Simulation summary

crystal, theory, net magnetic moment [μB/atom]
orthorhombic PdS2, r²SCAN+rVV10, 0.00